| Compound | System | Method | Remark | Number of gauche defects in the tails [per cell] | ⟨N_bonds⟩ (molecule–surface) [per molecule] | Mean d(S_mol–Cu_surf) [Å] |
|---|---|---|---|---|---|---|
| clean copper (111) surface | ordered monolayer of the thiol C18H38S (R-SH → RS* + ½ H2, R = octadecyl), areal density 5.21 nm⁻², 2-molecule supercell | rev-vdW-DF2 | without the metal adatoms that real thiolates bind | 0 | 3 | 2.40 |